DFT results

Calculations on Mo(CO)6 adsorbed on a full inhibitor layer of pivalic acid (bound by tBuCOOH → C5H9O2* + ½ H2; 3.9 per nm²) on bare TiN(100) slab (10 Pa gas pressure, 1.78 nm² cell) with transition-state theory on r2SCAN+rVV10 (remark: not checked against measurements; its electronic state is in doubt; the reference layer relaxed to a lower form; with estimated vibrations) yield a log₁₀ of the equilibrium fractional surface coverage of the undissociated molecule at 250 °C, reactions excluded of -9.3.
Calculations on the reaction Ru(C5H5)Et(CO)2* + H2 → RuH(C5H5)(CO)2* + C2H6 on amorphous Si3N4 with 4.3 NH2 and 4.3 NH per nm², carrying the product of RuCpEt(CO)2 → RuC9H10O2* (with new covalent bonds) (simulation cell cross-section 1.16 nm²) with ωB97M-V//r2SCAN+rVV10 (remark: not checked against measurements; its edge-sharing tetrahedra may be unusually reactive; one patch of a glass that a learned potential made; the reference surface relaxed to a lower form; the slab has a lower form) yield a ΔE, separated reactants → adsorbed products of 1.43 eV, a reaction energy from the separated reactants to the separated products of 2.04 eV, a reaction energy from the separated reactants to the separated products, with the surface annealed of -0.89 eV and a reaction energy for desorption of the gaseous product of 0.61 eV.
Calculations on tetrakis(dimethylamido)hafnium adsorbed on a full inhibitor layer of p-toluidine (bound by toluidine + OH* → C7H8N* + H2O; 4.2 per nm²) on amorphous HfO2 with 6.7 OH/nm² (10 Pa gas pressure, 1.19 nm² cell) with transition-state theory on r2SCAN+rVV10 (remark: not checked against measurements; one patch of a glass that a learned potential made; with estimated vibrations) yield a log₁₀ of the equilibrium fractional surface coverage of the undissociated molecule at 250 °C, reactions excluded of -9.6.
With transition-state theory on r2SCAN+rVV10, we obtain for the reaction Ru(tmm)(CO)3 → Ru(tmm)(CO)2* + CO* (Ru(tmm)(CO)3 = tricarbonyl(trimethylenemethane)ruthenium) on (0001) surface of cobalt with all fcc hollow sites occupied by hydrogen atoms (10 Pa gas pressure, 0.84 nm² cell) (remark: this method missed its lab check on sticking probabilities; a lower path may exist; another reaction may be faster) a k_B T² d ln k/dT for the reaction from the adsorbed state at 250 °C of 1.88 eV, a log10(A / s⁻¹) for the reaction from the adsorbed state at 250 °C of 11.1, a log10 k_fwd (k_fwd in s⁻¹, adsorbed reactant) at 250 °C of -7.0, a log10 of the back-reaction rate constant in s⁻¹ at 250 °C of 0.3 and a log10 of the forward rate per site in s⁻¹ at 250 °C, ignoring the reverse reaction of -15.7.
Calculations on tricarbonyl(2,3-dimethylbutadiene)ruthenium adsorbed on hydroxylated w-ZnO(0001) with 5.6 bridging OH nm⁻² (simulation cell cross-section 1.08 nm²) with r2SCAN+rVV10 (remark: a lower, reacted state exists; the polar slab has an unscreened field) yield a closest H···Zn contact, H of the molecule to Zn of the surface of 2.58 angstrom and a net Bader charge of the adsorbed molecule of -0.04 e.
Calculations on the reaction HfCp(NMe2)3 → Hf(C5H5)(NMe2)2* + NMe2* (HfCp(NMe2)3 = (cyclopentadienyl)tris(dimethylamido)hafnium) at a full inhibitor layer of benzenethiol (bound by PhSH → C6H5S* + ½ H2; 1.9 per nm²) on clean (0001) surface of ruthenium (simulation cell cross-section 1.57 nm²) with r2SCAN+rVV10 (remark: the inhibitors move aside, over an unknown barrier) yield a QTAIM charge of the reacting Ru atom at the transition state of 0.26 e, a QTAIM charge of the reacting Hf atom at the transition state of 2.27 e and a QTAIM charge of the reacting N atom at the transition state of -1.12 e.
Calculations on the reaction C3H9Si* → CH3* + C2H6Si* at a full inhibitor layer of (dimethylamino)trimethylsilane (bound by SiMe3(NMe2) → SiC3H9* + C2H6N*; 1.2 per nm²) on (110) face of tungsten with a half monolayer of atomic oxygen adsorbed in threefold hollow positions (2×1 periodicity) (simulation cell cross-section 1.70 nm²) with transition-state theory on rev-vdW-DF2//r2SCAN+rVV10 (remark: r2SCAN+rVV10 missed its lab check on layers' densities and losses; the products may lie far above their lowest places; with estimated vibrations) yield a log10 of the back-reaction rate constant in s⁻¹ at 250 °C of 1.8.
With transition-state theory on rev-vdW-DF2//r2SCAN+rVV10, we obtain for the reaction HfCl4 → HfCl3* + Cl* at a full inhibitor layer of (dimethylamino)trimethylsilane (bound by SiMe3(NMe2) + H* → SiC3H9* + C2H7N; 3.4 per nm²), less one molecule per cell, on amorphous InGaZnO4 with 6.9 OH/nm² (10 Pa gas pressure, 1.16 nm² cell) (remark: not checked against measurements; from a constrained structure, not a true saddle; one patch of a glass that a learned potential made; the product can fall back, so it assumes a further step that takes 1 s; the slab has a lower form; the top may be a constrained point on the way into the layer; with estimated vibrations) a log10 of the net rate per site in s⁻¹ at 150 °C, ignoring competing reactions of 0.7.
With ωB97M-V//r2SCAN+rVV10, we obtain for the reaction Ru(CO)3(tmm·H)* + H2 → RuH(CO)3(tmm·H)* + H* (with that H on an atom that held the fragment) on amorphous WO3 with 4.1 OH per nm² (a model of tungsten's native oxide), carrying the product of O-H* + Ru(tmm)(CO)3 → O-Ru(CO)3(tmm·H)* (simulation cell cross-section 1.46 nm²) (remark: not checked against measurements; one patch of a glass that a learned potential made) an activation barrier relative to the adsorbed state of 1.22 eV and a transition-state energy referenced to the reactants at infinite separation of 1.13 eV.
Calculations on MoCl5 adsorbed on a full inhibitor layer of (dimethylamino)dimethyl(3,3,3-trifluoropropyl)silane (bound by SiMe2(C2H4CF3)(NMe2) → SiC7H15NF3* + ½ H2; 2.0 per nm²) on clean (110) surface of molybdenum (10 Pa gas pressure, 1.54 nm² cell) with transition-state theory on optB88-vdW//r2SCAN+rVV10 (remark: not checked against measurements; the adsorbed precursor is ionized, so this holds only at about one per cell; with estimated vibrations) yield a log₁₀ of the equilibrium fractional surface coverage of the undissociated molecule at 400 °C, reactions excluded of 0.0.
With transition-state theory on r2SCAN+rVV10, we obtain for the reaction [C4H9O3P]* + MoO2Cl2 → Cl* + [C4H9O3P]MoO2Cl* at a full inhibitor layer of butylphosphonic acid (bound by BuPO3H2 → PC4H10O3* + H*; 2.8 per nm²), less one molecule per cell, on w-CoO(0001) with a bridging OH density of 5.7 × 10¹⁴ cm⁻² (Co native oxide model) (10 Pa gas pressure, 1.40 nm² cell) (remark: not checked against measurements; other bonds change too; the product can fall back, so it assumes a further step that takes 1 s; with estimated vibrations) a log10 of the net rate per site in s⁻¹ at 250 °C, ignoring competing reactions of -3.2, a log10 of the net rate per site in s⁻¹ at 400 °C, ignoring competing reactions of -2.3 and a log10 of the net rate per site in s⁻¹ at 550 °C, ignoring competing reactions of -2.4.
Calculations on the reaction O-[C3H9Si]* + MoO2(acac)2 → O-MoO(acac)2(O[C3H9Si])* (MoO2(acac)2 = bis(acetylacetonato)dioxomolybdenum) at a full inhibitor layer of (dimethylamino)trimethylsilane (bound by SiMe3(NMe2) + H* → SiC3H9* + C2H7N; 2.7 per nm²), less one molecule per cell, on amorphous Al2O3 with 7.2 OH/nm² (simulation cell cross-section 1.11 nm²) with HSE06-D3(BJ)//r2SCAN+rVV10 (remark: not checked against measurements; one patch of a glass that a learned potential made; the slab has a lower form) yield a ΔE, separated reactants → adsorbed products of -1.07 eV.
With transition-state theory on r2SCAN+rVV10, we obtain for the reaction O-[C3H9Si]* + Cu(hfac)2 → O-Cu(hfac)* + [C3H9Si]hfac (Cu(hfac)2 = bis(hexafluoroacetylacetonato)copper) at a full inhibitor layer of (dimethylamino)trimethylsilane (bound by SiMe3(NMe2) + H* → SiC3H9* + C2H7N; 2.8 per nm²), less one molecule per cell, on amorphous SiO2 with 4.1 OH/nm² (10 Pa gas pressure, 1.45 nm² cell) (remark: not checked against measurements; from a constrained structure, not a true saddle; one patch of a glass that a learned potential made; the slab has a lower form; with estimated vibrations) a log10 of the net rate per site in s⁻¹ at 150 °C, ignoring competing reactions of -15.5, a log10 of the net rate per site in s⁻¹ at 250 °C, ignoring competing reactions of -13.0 and a log10 of the net rate per site in s⁻¹ at 350 °C, ignoring competing reactions of -11.3.
With r2SCAN+rVV10, we obtain for the reaction O-H* + Ru(PhEt)(Et-chd) → O-Ru(Et-chd)(PhEt·H)* (Ru(PhEt)(Et-chd) = (1-ethyl-1,4-cyclohexadiene)(ethylbenzene)ruthenium) on model native oxide of Mo: a-MoO3, 4.1 OH nm⁻² (simulation cell cross-section 1.46 nm²) (remark: one patch of a glass that a learned potential made) a H–C separation at the saddle point for the bond that forms of 1.26 angstrom, a Ru–O separation at the saddle point for the bond that forms of 2.05 angstrom, a d_TS(O–H) of the bond cleaved in the reaction of 1.40 angstrom and a lower bound on the imaginary frequency along the reaction coordinate at the transition state of 764 cm-1.
With transition-state theory on r2SCAN+rVV10, we obtain for the reaction Ru(C6H6)(chd) → Ru(C6H6)* + chd (Ru(C6H6)(chd) = (benzene)(1,3-cyclohexadiene)ruthenium) on hydroxylated monoclinic ZrO2(-111), with 4.5 bridging OH per nm² (1.33 nm² cell, gas at 10 Pa) (remark: this method missed its lab check on sticking probabilities; a lower path may exist) a k_B T² d ln k/dT for the reaction from the adsorbed state at 250 °C of 2.07 eV, a log10(A / s⁻¹) for the reaction from the adsorbed state at 250 °C of 12.8, a log10 k_fwd (k_fwd in s⁻¹, adsorbed reactant) at 250 °C of -7.1, a log10 of the back-reaction rate constant in s⁻¹ at 250 °C of 6.5 and a log10 of the reaction probability at 250 °C of -16.8.
Calculations on the reaction Ge-H* + RuO4 → Ge-(RuO4·H)* on Si0.5Ge0.5(100):OH,H with OH on Si and H on Ge in each dimer, alternating sides along the row (simulation cell cross-section 1.22 nm²) with rev-vdW-DF2//r2SCAN+rVV10 (remark: r2SCAN+rVV10 missed its lab check on barriers; a lower, reacted state exists; an electron probably moves on adsorption; its electronic state is in doubt; one random arrangement of the alloy) yield an activation barrier relative to the adsorbed state of 0.07 eV.